crystal & space group & functional & a-axis lattice thermal conductivity at 300 K (r2SCAN, phonon BTE) [W/(m K)] & phonon thermal conductivity along b at 300 K from r²SCAN Boltzmann transport calculations [W/(m K)] & κ$_L$,c(300 K) from DFT (r2SCAN) + phonon BTE [W/(m K)] & phonon mean free path at 50% cumulative lattice thermal conductivity at 300 K (BTE, r2SCAN) [nm] & lattice contribution to the thermal conductivity at 300 K (directional average, single isotope per element, r2SCAN + BTE) [W/(m K)] & relative weight of four-phonon processes in the scattering of heat-conducting phonons at 300 K (r2SCAN Boltzmann transport) [%] \\
\hline
InAl$_7$As$_8$ & F$\bar{4}$3m & DFT-r2SCAN & 35.90 & 35.90 & 35.90 & 223.7 & 35.96 & 12.4 \\
monoclinic Y$_2$WO$_6$ & - & DFT-r2SCAN & 4.37 & 5.70 & 4.18 & 41.3 & 4.74 & 3.2 \\
SrP$_3$ & C2/m & DFT-r2SCAN & 2.43 & 2.78 & 2.90 & 35.8 & 2.77 & 9.4 \\
KNb3O8 & P21/c & DFT-r2SCAN & 1.98 & 3.17 & 1.57 & 11.5 & 2.20 & 8.3 \\